Simulation summary

Ca3PdCu (P21/m) | HSE06 (remark: doubtful: it includes the strain energy of another functional's geometry) | formation energy per atom: -0.38 eV atom⁻¹
rhombohedral As2CdNa4 (R-3m, rhombohedral) | HSE06 | formation energy per atom: -0.46 eV atom⁻¹
BeCd4S5 (I-4) | r2SCAN | formation energy per atom: -0.86 eV atom⁻¹
cubic Co3FeSn4 (Im-3m, cubic) | OFR2 (remark: doubtful: it includes the strain energy of another functional's geometry) | formation energy per atom: 0.19 eV atom⁻¹
CoIrSb2P2 (Pc) | PBEsol | formation energy per atom: -0.51 eV atom⁻¹
tetragonal Hf2InMn (P4/mmm, tetragonal) | LDA (remark: doubtful: it includes the strain energy of another functional's geometry) | formation energy per atom: -0.21 eV atom⁻¹
CaMgRu2O6 (P312) | r2SCAN (remark: not the ground state; doubtful) | formation energy per atom: -1.86 eV atom⁻¹
As2OSe2 (C2/m) | r²SCAN+D3(BJ) | formation energy per atom: -0.44 eV atom⁻¹
tetragonal GeSi4 (I41/amd, tetragonal) | MS-B86bl (remark: doubtful: it includes the strain energy of another functional's geometry) | formation energy per atom: 0.01 eV atom⁻¹
BaPdP (P-6m2) | optPBE-vdW (remark: doubtful: it includes the strain energy of another functional's geometry) | formation energy per atom: -1.00 eV atom⁻¹
C8N4H24BrCl (P21) | r2SCAN | formation energy per atom: -0.30 eV atom⁻¹
Au4Ag3Sn2 (C2/m) | LDA (remark: doubtful: it includes the strain energy of another functional's geometry) | formation energy per atom: -0.07 eV atom⁻¹
hexagonal In3La3Pt2 (P-62m, hexagonal) | AM05 (remark: doubtful: it includes the strain energy of another functional's geometry) | formation energy per atom: -0.78 eV atom⁻¹
YFeSi (P4/nmm) | r2SCAN | formation energy per atom: -0.52 eV atom⁻¹
tetragonal Al2GaV5 (I4/mmm, tetragonal) | LDA (remark: doubtful: it includes the strain energy of another functional's geometry) | formation energy per atom: -0.17 eV atom⁻¹
monoclinic strontium metaantimonate (C2/m, monoclinic) | HSE06 (remark: doubtful: it includes the strain energy of another functional's geometry) | formation energy per atom: -1.84 eV atom⁻¹